{"formula": "YScO3", "sg": "Imma", "case": "at 15 GPa", "xc": "SevenNet-0+D3(BJ) (machine-learned potential)", "V/N [Å^3/atom]": 11.6}
{"formula": "Al2CO", "sg": "P-4m2", "case": "(001) in-plane biaxial strain of +3%", "xc": "r²SCAN", "strain energy [meV per atom]": 14.59, "half-trace of the in-plane stress tensor (compression negative) [GPa]": 7.032}
{"formula": "Rb4STe", "sg": "R-3m", "xc": "r²SCAN", "calculated Eg^dir [eV]": 2.251}
{"formula": "Lu2Ga2SiGe3O14", "sg": "C2/m", "xc": "PBEsol", "effective mass of electrons [m_0]": 0.29}
{"formula": "AgCu2AsTe4", "sg": "I-42m", "case": "(001) in-plane biaxial strain of -1.6%", "xc": "PET-OMAD-S (machine-learned potential)", "V/N [Å^3/atom]": 27.2}
{"formula": "Ta2ZrTiN4", "sg": "P3m1", "xc": "PBEsol", "density of electronic states g(E) within roughly 0.2 eV on either side of the Fermi level [states/eV per atom]": 0.355, "isotropic shear modulus μ (Hill approximation) [GPa]": 168.9, "Young's modulus (Voigt–Reuss–Hill average) [GPa]": 429.8, "single-crystal elastic constant C11 [GPa]": 582.2, "single-crystal elastic constant C12 [GPa]": 183.1, "single-crystal elastic constant C13 [GPa]": 172.1}
{"formula": "ScAl2Ga2N5", "sg": "R3m", "xc": "PBEsol", "remark": "without LO-TO splitting", "top zone-centre optical mode [cm^-1]": 777}
{"formula": "Sr2WO5", "sg": "C2/c", "case": "(001) in-plane biaxial strain of -2.4%", "xc": "PET-OMAD-S (machine-learned potential)", "highest Γ-point phonon frequency of the simulation cell [cm^-1]": 850.0, "strain energy [meV per atom]": 8.712, "half-trace of the in-plane stress tensor (compression negative) [GPa]": -4.256}
{"formula": "fluorite-type CoSi2", "sg": "Fm-3m", "case": "(001) in-plane biaxial strain of -1%", "xc": "PBEsol", "basal-plane ρλ [10⁻¹⁶ Ω m²]": 9.312, "ρ × λ parallel to the c axis [10⁻¹⁶ Ω m²]": 8.905, "strain energy [meV per atom]": 1.756, "half-trace of the in-plane stress tensor (compression negative) [GPa]": -2.291}
{"formula": "In3AlP3Sb", "sg": "Cm", "xc": "HISS", "V/N [Å^3/atom]": 25.8}
{"formula": "ZrWSn2S8", "sg": "C2/m", "xc": "r²SCAN", "ρ [g/cm3]": 4.519, "mean nearest-neighbor separation [Å]": 2.482, "unit-cell edge length a [Å]": 12.67, "b [Å]": 7.444, "length of lattice vector c [Å]": 7.152, "lattice angle β of the conventional cell [deg]": 123.1}
{"formula": "TaTe2", "sg": "R3m", "xc": "r2SCAN+rVV10", "unit-cell edge length a [Å]": 3.686, "length of lattice vector c [Å]": 20.89, "ρ [g/cm3]": 8.841, "mean nearest-neighbor separation [Å]": 2.793, "expt.": "TaTe2 (C2/m): density = 9.4 g/cm³"}
{"formula": "Sc2O2S", "sg": "P-3m1", "xc": "PET-OMat-S+D3(BJ) (machine-learned potential)", "remark": "without LO-TO splitting", "top zone-centre optical mode [cm^-1]": 499}
{"formula": "Hf2SnSe6", "sg": "P-3m1", "xc": "rev-vdW-DF2", "remark": "without LO-TO splitting", "top zone-centre optical mode [cm^-1]": 253}
{"formula": "TiCr2", "sg": "Fd-3m", "xc": "LDA", "density of electronic states g(E) within roughly 0.2 eV on either side of the Fermi level [states/eV per atom]": 0.548}
{"formula": "AlB2N3", "sg": "I-4m2", "case": "(001) in-plane biaxial strain of -0.5%", "xc": "r²SCAN", "min. optical phonon freq. at Γ (imag. as negative) [cm^-1]": 346.4, "average κL at 300 K [W/(m·K)]": 193.6, "phonon thermal conductivity perpendicular to the c-axis at 300 K [W/(m·K)]": 223.6, "average lattice thermal conductivity of the isotopically pure crystal at 300 K [W/(m·K)]": 208.4}